Computed values

At the ωB97M-V//ωB97X-D3(BJ) level, gaseous HfH(vinyl)3 (name: hydridotrivinylhafnium) shows a Hf 5d share of the extra electron's orbital in the rearranged anion of 58 %, a C 2p share of the extra electron's orbital in the rearranged anion of 36 %, a share of the extra electron's orbital in the rearranged anion that lies outside the free atoms' occupied shells of 5 % and a root-mean-square radius of the extra electron's orbital in the rearranged anion of 2.4 Å.